formula  space group  system  theory  remark  quadrupole coupling eQVzz/h of ¹¹⁵In [MHz]  net spin on the atom (in its Voronoi cell) [electrons]
monoclinic indium gallium zinc oxide (InGaZnO₄)  P2/m  oxygen-site sulfur, Ga and Zn ordered in rows, charge +3, spin 1/2, on the O site with 3 In and 1 Zn at a mean 2.12 Å, about C1 symmetry, nucleus: In with 6 O at 2.14 to 2.23 Å, 4.22 Å from the atom with the most spin  r²SCAN on HSE06 geometries  this charge is never the stable one  173  0.008